DFT results

Formula; Case; Method; Remark; Result
elementary step Al(C2H5)3* + ScI3* → Al(C2H5)3I* + ScI2* on Al/Sc-terminated Al3Sc(111); -; RPBE//rev-vdW-DF2; -; activation barrier from the separately adsorbed reactants 1.15 eV
Ti substituting for one Sc atom at a depth of 2.6 Å in Sc-terminated ScSi(010); axes c < a < b; BEEF-vdW on rescaled rev-vdW-DF2 geometries; the same calculation in rev-vdW-DF2 missed its lab check on pure metals; "substitution energy (Ti taken from solid Ti, Sc returned to solid Sc) 0.41 eV; segregation energy (from the like site 4.8 Å deep, negative if this site is favored) 0.01 eV"
elementary step TiI3* + * → TiI2* + I* on Al3Ti(110) with Al termination; -; r²SCAN+rVV10//rev-vdW-DF2; the same calculation in rev-vdW-DF2 missed its lab check; activation barrier from the adsorbed reactant 0.30 eV
c-Si; interstitial Ir atom (Ir_{i}), charge 0, spin 1/2, about Cs symmetry, nucleus: Ir with 6 Si at 2.33 to 2.44 Å, part of the defect, 2.33 Å from the atom with the most spin; DD-PBE0 on HSE06 geometries; -; net spin on the atom (in its Voronoi cell) 0.144 electrons
4H-SiC:In (P63mc, [In] = 1.0×10²¹ cm⁻³, 2.08% of C sites); periodic array of neutral dopants, site beside 4 Si (hexagonal), at the undoped r2SCAN lattice, site symmetry 3m; r2SCAN meta-GGA; "not checked against measurements; another form is close in energy, and other methods may prefer it"; "mean linear lattice strain if the cell were freed 0.765 %; lattice strain along c if the cell were freed 0.905 %; lattice strain perpendicular to c if the cell were freed 0.695 %; linear lattice strain per dopant density 7.59 Å³; theoretical change in the band gap from the dopants' lattice strain alone -0.009 eV"
wurtzite CoO(0001) with 5.7 bridging OH per nm² (a model of cobalt's native oxide); "reaction C5H7O2* + H2 → Hacac + H* at a full inhibitor layer of acetylacetone (enol) (bound by Hacac + OH* → C5H7O2* + H2O; 2.8 per nm²), 1.40 nm² cell, gas at 10 Pa"; transition-state theory on r²SCAN+rVV10; "this method missed its lab check on layers' densities and losses; a higher saddle may lie on the way"; "log10 of the net rate per site in s⁻¹, ignoring competing reactions (150 °C) -15.2; log10 of the net rate per site in s⁻¹, ignoring competing reactions (250 °C) -10.7; log10 of the net rate per site in s⁻¹, ignoring competing reactions (350 °C) -7.8; log10 of the net rate per site in s⁻¹, ignoring competing reactions (450 °C) -5.9"
In-Ga-Zn oxide (amorphous, 1:3:2 metal atomic ratio); "O atom (neighbours Ga at 1.90 Å (which has 5 O), Ga at 1.94 Å (4 O), Zn at 2.18 Å (4 O), In at 2.25 Å (5 O); 1.91 Å from the defect) at an O vacancy (charge +2; the missing O was bonded to 3 Ga; nearest metals Ga at 1.9 Å, Ga at 1.9 Å, Ga at 2.4 Å, Zn at 2.7 Å and Zn at 3.1 Å)"; HSE06 on r²SCAN geometries; "such values missed their lab check; a learned potential made the glass"; "quadrupole coupling C_Q of ¹⁷O 2.68 MHz; field-gradient asymmetry η 0.50"
single Fe atom on freestanding pristine monolayer PtSe2 in the 1T phase; -; r²SCAN+rVV10; "this method missed its lab check; may not be converged"; "energy relative to the free atom (at the transition state for passing through) -2.05 eV; energy relative to bulk Fe (at the transition state for passing through) 2.84 eV"
vacancy-compensated Zn-doped wurtzite GaN (Zn on 6.25% of cation sites, vacancies on 2.08% of N sites); cell relaxed to zero stress, single Ga45Zn3N47 SQS, all units switched together via the layered hexagonal phase; HSE06 on r²SCAN+rVV10 geometries; not checked against measurements; switching barrier 444.6 meV per formula unit
pristine (0001) facet of α-phase Al2O3; "F atom (bonded to Si; one of 2 alike) of intact adsorbed SiF4, 0.73 nm⁻² coverage"; r²SCAN on r²SCAN+rVV10 geometries; "partly dissociated, with a bond stretched by over 18%; a bond of the surface opens"; "Bader charge of F (ground state) -0.82 e; Bader charge of F (with the core hole, counting its charge) 0.01 e; adsorbate's gain of Bader electrons with the core hole (which overstates the charge transfer) 0.13"
beta-RhBi2; r2SCAN-optimized geometry with lattice parameters a < b < c; PBEsol + Boltzmann transport with a constant mean free path; "not checked against measurements; without dispersion, so weakly bound layers or chains may lie too far apart"; "transverse orbital magnetoresistance Δρ/ρ (averaged over three axes, with field times mean free path at 100 T nm) 5.4 %; transverse orbital magnetoresistance Δρ/ρ (averaged over three axes, with field times mean free path at 1000 T nm) 130 %; longitudinal orbital magnetoresistance Δρ/ρ (averaged over three axes, with field times mean free path at 100 T nm) 2.6 %; longitudinal orbital magnetoresistance Δρ/ρ (averaged over three axes, with field times mean free path at 1000 T nm) 40 %"
amorphous Si3N4 with 4.3 NH2 and 4.3 NH per nm²; etch step (*N)2(*NH)Si(NH2) + HF(g) → (*N)2SiF(NH2)···*NH2 (HF adding across the Si-N back bond (to *NH), with a neighbouring group of the surface as the proton's relay), at the Si that starts bonded to N at 1.71, N at 1.71, N at 1.81 and N at 1.85 Å, 1.16 nm² cell; r²SCAN+rVV10; "one patch of a glass that a learned potential made; one site of one small amorphous model; the surface is metastable, as it has a lower form"; zero-point correction to the adsorption energy before reaction 0.09 eV
atomic Ni adsorbed on Al/Ni-terminated NiAl(110) precovered with 7.5 AlCl per nm²; 0.94 nm² cell; rev-vdW-DF2; -; "net Bader charge on the adsorbate -1.64 e; work function change on adsorption 0.19 eV; highest harmonic wavenumber of the adsorbate 202 cm-1"
EtOH adsorbed on a free monolayer of WS2; coverage 0.72 per nm², intact; rev-vdW-DF2//r²SCAN+rVV10; not checked against measurements; adsorption energy (negative if bound) -0.27 eV
pair of neutral As and Pd atoms in vacuum; lowest electronic state obtained, classical binary collision, repulsive part of the potential only, energy in the centre-of-mass frame; scalar-relativistic LDA; not checked against measurements; "momentum-transfer cross section (at 100 eV) 4.35 Å²; momentum-transfer cross section (at 300 eV) 2.86 Å²; momentum-transfer cross section (at 1000 eV) 1.57 Å²; momentum-transfer cross section (at 3000 eV) 0.830 Å²"
amorphous In-Ga-Zn oxide (In:Ga:Zn = 2:1:2); "Zn atom (neighbours O at 1.95, 1.97 and 2.04 Å; nearest metal Zn at 2.82 Å; 1.81 Å from the defect) with the most spin in its sphere at an O vacancy (charge +1; the missing O was bonded to 2 In and 2 Zn; nearest metals Zn at 1.8 Å, Zn at 1.9 Å, In at 2.2 Å, In at 2.6 Å and Ga at 3.3 Å)"; HSE06 on r²SCAN geometries; "a learned potential made the glass; it may ionize in a larger cell; this form is never the stable one in HSE06"; "net s spin on the atom (in its PAW sphere) 0.054 electrons; net p spin on the atom (in its PAW sphere) 0.047 electrons; net d spin on the atom (in its PAW sphere) 0.008 electrons"
interstitial O in a non-crystalline In-Ga-Zn mixed oxide (In:Ga:Zn = 2:1:3 by moles of metal); charge 0, as a peroxide ion, with O bonded to Zn at 1.95 Å, Zn at 1.97 Å, Zn at 2.43 Å, and O bonded to Zn at 1.95 Å, In at 2.22 Å; r2SCAN meta-GGA; a learned potential made the glass; "O-O bond length 1.486 Å; highest harmonic wavenumber of the defect's atoms, with the host held 884 cm-1; mean Bader charge of that O -0.70 e"
the gas-phase dissociation As(SiH3)3 → As(SiH3)2 + SiH3; -; ωB97M-V//ωB97X-D3(BJ); not checked against measurements; bond dissociation energy at 0 K 2.89 eV
splitting of CH3C(O)2CHC(CH3)O* into co-products CH3C(CH)O* and CH3C(O)O* on the (211) face of iridium; -; rev-vdW-DF2; this method missed its lab check; activation barrier from the adsorbed reactant 0.29 eV
cyclic fragment cyclo[CCHCHCHCH] on the Si-terminated IrSi(011) slab (cell axes b < a < c); -; RPBE//rev-vdW-DF2; the same calculation in rev-vdW-DF2 missed its lab check; formation energy (against CH4(g) and H2(g)) 7.01 eV
a-InGaZnO4 obtained at a quenching rate of 270 K ps⁻¹; "Ga atom (neighbours O at 1.80, 1.81 and 1.84 Å; H at 1.70 Å; nearest metal Zn at 3.02 Å; 1.7 Å from the defect) at an O vacancy holding one H (charge -1; as H on metal; the missing O was bonded to 1 In, 1 Ga and 2 Zn; nearest metals Ga at 1.9 Å, Zn at 2.1 Å, In at 2.3 Å, Ga at 2.4 Å and Zn at 2.5 Å)"; HSE06 ΔSCF on r²SCAN geometries; "not checked against measurements; a learned potential made the glass; metals trap two of the electrons, and in HSE06 such forms are almost never as stable as charge +1; without the cell's charged background, about 0.2 eV higher per unit of positive charge"; core-level Ga 2p binding-energy shift (relative to its element's mean in the defect-free film) -0.19 eV
an O vacancy near the interface of amorphous Al2O3 on amorphous SiO2; 2.1 Å into the amorphous Al2O3 from interface 1, at a site bonded to 3 Al, Fermi level at the VBM of amorphous Al2O3, against O2 molecules; r2SCAN meta-GGA; "one site in one model; not checked against measurements"; "formation energy (charge +1) 4.16 eV; formation energy (charge 0) 6.67 eV"
the gas-phase dissociation GeMe3(NSi2H6) → GeMe2(NSi2H6) + CH3; -; r²SCAN-D4//ωB97X-D3(BJ); not checked against measurements; bond dissociation energy at 0 K 3.13 eV
pair of neutral Nb and In atoms in vacuum; lowest-energy electronic state found; scalar-relativistic r²SCAN; -; "highest occupied orbital energy (0.35 Å apart) -4.71 eV; highest occupied orbital energy (0.4 Å apart) -3.54 eV; highest occupied orbital energy (0.45 Å apart) -3.77 eV; highest occupied orbital energy (0.5 Å apart) -4.94 eV; highest occupied orbital energy (0.6 Å apart) -3.73 eV; highest occupied orbital energy (0.7 Å apart) -3.80 eV"
the gas-phase reaction Hf(MeCp)2Me(OMe) + NH3 → Hf(MeCp)2Me(NH2) + MeOH; -; transition-state theory on r²SCAN-D4//ωB97M-V; "not checked against measurements; the barrier from the reactants' complex may be much higher"; "log10 of the rate per molecule in s⁻¹ under 100 Pa of the co-reactant (200 °C) -7.5; log10 of the rate per molecule in s⁻¹ under 100 Pa of the co-reactant (300 °C) -6.0; log10 of the rate per molecule in s⁻¹ under 100 Pa of the co-reactant (400 °C) -4.9"
hydroxylated MgO(111), with 13.1 bridging OH per nm²; "surface O atom (bonded to H and 3 Mg, and to Hf of the adsorbate; 0.2 Å above the adsorbate-free surface's top heavy atom; one of 2 alike) beside the adsorbed product of the step O-H* + HfCl4 → O-HfCl3* + HCl, coverage 1.09 per nm²"; r²SCAN on r²SCAN+rVV10 geometries; the product may have lower forms; "Bader charge of O (ground state) -1.43 e; Bader charge of O (with the core hole, counting its charge) -0.91 e"
gas-phase reaction SiMe(NMe2)3 + H2O → SiMe(NMe2)2(OH) + HNMe2; -; transition-state theory on CCSD(T)//PBE0-D3(BJ); "not checked against measurements; the barrier from the reactants' complex may be much higher"; "log10 of the rate per molecule in s⁻¹ under 100 Pa of the co-reactant (200 °C) -9.1; log10 of the rate per molecule in s⁻¹ under 100 Pa of the co-reactant (300 °C) -7.2; log10 of the rate per molecule in s⁻¹ under 100 Pa of the co-reactant (400 °C) -5.8"
amorphous In-Ga-Zn oxide (In:Ga:Zn = 5:1:6); "O atom (neighbours Zn at 1.94 Å (which has 5 O), In at 2.04 Å (6 O), In at 2.18 Å (4 O); 3.98 Å from the defect) at an O vacancy (charge 0; the missing O was bonded to 2 In, 1 Ga and 1 Zn; nearest metals Ga at 1.6 Å, In at 1.8 Å, Zn at 2.3 Å, In at 2.7 Å and In at 3.5 Å)"; r2SCAN meta-GGA; "such values missed their lab check; a learned potential made the glass"; "quadrupole coupling C_Q of ¹⁷O 3.76 MHz; field-gradient asymmetry η 0.68"
Ca interstitial in a-Si4O5N2; charge state q = 0, lowest-energy site per supercell, averaged over supercells; r2SCAN meta-GGA; "this method missed its lab check; a learned potential made the glass"; distance from Ca to its nearest atom 2.28 Å
reaction CoCl2* + Zn* → CoCl* + ZnCl* on the Co(0001) surface; -; rev-vdW-DF2; "this method missed its lab check; the saddle is only one stage's, and another may be higher; DFT didn't follow the whole path; the saddle is mainly another motion than the bond's breaking"; activation barrier from the separately adsorbed reactants 0.41 eV
S at the (11-24)[1-100] symmetric tilt grain boundary in hcp Ru; one solute atom per 0.65 nm²; r2SCAN meta-GGA; this method missed its lab check; segregation energy from a substitutional site in bulk Ru (negative if bound) (most stable site) -2.37 eV
P at the Σ3(110) twist GB in bcc Mo; GB solute coverage = 1.19 atoms nm⁻²; DFT (PBEsol); the same calculation in r2SCAN missed its lab check; segregation energy from its most stable site in bulk Mo (negative if bound) (most stable site) -0.38 eV